Simulation summary

r2SCAN+rVV10//rev-vdW-DF2 run on reaction Co(EtCp)2(g) + 5 CH3CH2OH(g) → Co(s) + 5 CH3CHO(g) + 7 C2H4(g) (remark: this method missed its lab check, putting depositions too far uphill) finished: electronic reaction energy = 7.15 eV, reaction free energy with each gas at 1 bar (200 °C) = 1.45 eV, reaction free energy with each gas at 1 bar (300 °C) = 0.44 eV, reaction free energy with each gas at 1 bar (400 °C) = -0.57 eV
r2SCAN+rVV10//rev-vdW-DF2 run on reaction MoCp(CO)2(NO)(g) + 1/12 N2H4(g) → Mo(s) + 5/6 CpH(g) + 17/6 CO(g) + 7/12 N2(g) + 1/6 H2O(g) (remark: this method missed its lab check, putting depositions too far uphill) finished: electronic reaction energy = 1.89 eV, reaction free energy with each gas at 1 bar (200 °C) = -0.70 eV, reaction free energy with each gas at 1 bar (300 °C) = -1.19 eV, reaction free energy with each gas at 1 bar (400 °C) = -1.68 eV